{"compound": "trigonal ordered KW₃Se₁.₅S₁.₅", "space_group": "P3̄", "method": "r2SCAN+rVV10", "bulk modulus [GPa]": 44}
{"compound": "orthorhombic cadmium(II) telluride (CdTe)", "space_group": "Pnnm", "method": "r2SCAN+rVV10", "calculated band gap [eV]": 1.25, "measured": "CdTe (cubic, F-43m): band gap 1.45 eV"}